{"compound": "beta-WP2(010) slab", "system": "22.4 Å film", "method": "PBE", "density of states within about 0.2 eV of the Fermi level [states/eV per atom]": 0.294}
{"compound": "NiAs-type CrSb(11-20) slab", "space_group": "P63/mmc, no. 194", "system": "3.9 Å film", "method": "PBEsol", "density of states within about 0.2 eV of the Fermi level [states/eV per atom]": 0.465, "spin polarisation near the Fermi level [%]": 74.52, "largest spin moment on one atom [μB]": 3.133}
{"compound": "Li2AgSn", "space_group": "Fm-3m", "system": "(110) surface, 9.2 Å film", "method": "optB88-vdW", "density of states within about 0.2 eV of the Fermi level [states/eV per atom]": 0.402}
{"compound": "orthorhombic ReCoB(100) slab", "space_group": "Pnma, no. 62", "system": "5.6 Å film", "method": "r²SCAN", "density of states within about 0.2 eV of the Fermi level [states/eV per atom]": 0.700}
{"compound": "rhombohedral ReSSe", "space_group": "R3m, no. 160", "system": "isolated sheet, 3 layers", "method": "PBE+D3(BJ)", "density of states within about 0.2 eV of the Fermi level [states/eV per atom]": 0.692}
{"compound": "TaSi2", "system": "(001) film, about 8 Å thick", "method": "r2SCAN+D3(BJ)", "density of states within about 0.2 eV of the Fermi level [states/eV per atom]": 0.355}
{"compound": "cubic Fe3Ge(111) slab", "space_group": "Pm-3m, no. 221", "system": "8.4 Å film", "method": "LDA", "density of states within about 0.2 eV of the Fermi level [states/eV per atom]": 0.783, "spin polarisation near the Fermi level [%]": -40.22, "largest spin moment on one atom [μB]": 2.510}
{"compound": "HfVO4", "system": "thin (010)-oriented layer, about 13 Å thick ({110} on the underlying tetragonal axes)", "method": "PBEsol", "density of states within about 0.2 eV of the Fermi level [states/eV per atom]": 0.513, "spin polarisation near the Fermi level [%]": 100, "largest spin moment on one atom [μB]": 0.866}
{"compound": "MoGeSi", "space_group": "Cmcm", "system": "(001) surface, 7.0 Å film", "method": "PBE", "density of states within about 0.2 eV of the Fermi level [states/eV per atom]": 0.745}
{"compound": "tetragonal W2B", "space_group": "I4/mcm, no. 140", "method": "r²SCAN", "density of states within about 0.2 eV of the Fermi level [states/eV per atom]": 0.530}
{"compound": "wilkmanite (Ni3Se4)", "system": "(110) surface, 10.4 Å film", "method": "PBEsol", "density of states within about 0.2 eV of the Fermi level [states/eV per atom]": 0.604}
{"compound": "orthorhombic CsCuCl2Br(100) slab", "space_group": "Cmcm, no. 63", "system": "10.8 Å film", "method": "PBE", "density of states within about 0.2 eV of the Fermi level [states/eV per atom]": 0.802, "spin polarisation near the Fermi level [%]": -41.14, "largest spin moment on one atom [μB]": 0.450}
{"compound": "orthorhombic IrCu2Al3", "space_group": "Cmmm, no. 65", "method": "PBE", "density of states within about 0.2 eV of the Fermi level [states/eV per atom]": 0.242}
{"compound": "tetragonal Ni3Fe(100) slab", "space_group": "I4/mmm, no. 139", "system": "5.2 Å film", "method": "PBEsol", "density of states within about 0.2 eV of the Fermi level [states/eV per atom]": 1.183, "spin polarisation near the Fermi level [%]": -70.47, "largest spin moment on one atom [μB]": 3.019}
{"compound": "tetragonal PtNi3Al4", "space_group": "P4/mmm, no. 123", "method": "PBEsol", "density of states within about 0.2 eV of the Fermi level [states/eV per atom]": 0.412}
{"compound": "orthorhombic Ti2IrNiGe2(100) slab", "space_group": "Pmn21, no. 31", "system": "7.7 Å film", "method": "r²SCAN", "density of states within about 0.2 eV of the Fermi level [states/eV per atom]": 0.714}
{"compound": "rocksalt InP(110) slab", "system": "9.8 Å film", "method": "rev-vdW-DF2", "density of states within about 0.2 eV of the Fermi level [states/eV per atom]": 0.556}
{"compound": "rhombohedral CdSnTe3(11-20) slab", "space_group": "R3m, no. 160", "system": "6.6 Å film", "method": "PBE", "density of states within about 0.2 eV of the Fermi level [states/eV per atom]": 0.503}
{"compound": "Ta2NbP3", "system": "thin (10-10)-oriented layer, about 10 Å thick ({11-20} on the underlying hexagonal axes), with Mo for the outermost Ta", "method": "LDA", "density of states within about 0.2 eV of the Fermi level [states/eV per atom]": 0.588}
{"compound": "PTaC2", "space_group": "R3m", "system": "(11-20) surface, 12.1 Å film", "method": "r2SCAN+SOC", "remark": "doubtful: the cells may differ in a second way, such as a distortion that only some of them made, so their differences needn't come from the stated change", "density of states within about 0.2 eV of the Fermi level [states/eV per atom]": 0.417}
{"compound": "NiSi", "space_group": "Pmmn", "system": "(001) surface, 9.4 Å film", "method": "PW91", "density of states within about 0.2 eV of the Fermi level [states/eV per atom]": 0.303}
{"compound": "hexagonal CrSn2", "space_group": "P6222, no. 180", "method": "PBE", "density of states within about 0.2 eV of the Fermi level [states/eV per atom]": 0.658, "spin polarisation near the Fermi level [%]": 1.86, "largest spin moment on one atom [μB]": 2.824}
{"compound": "rhombohedral TiTaC2(11-20) slab", "space_group": "R-3m, no. 166", "system": "4.6 Å film", "method": "PBE", "density of states within about 0.2 eV of the Fermi level [states/eV per atom]": 0.516}
{"compound": "ThMn2Ge2", "space_group": "I4/mmm", "method": "PBEsol", "density of states within about 0.2 eV of the Fermi level [states/eV per atom]": 0.521, "spin polarisation near the Fermi level [%]": -5.49, "shear modulus (Hill average) [GPa]": 67.18, "Young's modulus (Hill average) [GPa]": 174.7, "elastic constant C11 [GPa]": 201.6, "elastic constant C12 [GPa]": 151.1}